ferroelectric LN (R3c), Mn substituting for Nb / DFT-r2SCAN / on-site magnetic moment of Mn in the +1 charge state, integrated over the PAW sphere: 1.37 μ_B / on-site magnetic moment of Mn in the 0 charge state, integrated over the PAW sphere: 2.11 μ_B / on-site magnetic moment of Mn in the -1 charge state, integrated over the PAW sphere: 2.76 μ_B / on-site magnetic moment of Mn in the -2 charge state, integrated over the PAW sphere: 3.62 μ_B / on-site magnetic moment of Mn in the -3 charge state, integrated over the PAW sphere: 4.32 μ_B